Simulation summary

compound; space group; functional; remark; result
monoclinic CaMg6Cu6; C2/m; DFT-PBEsol; -; DOS near EF (about ±0.4 eV) 0.417 states/eV per atom
orthorhombic Y3Pt2PdIn2Sn; Amm2; mBEEF; doubtful: it includes the strain energy of another functional's geometry; ΔHf -1.15 eV per atom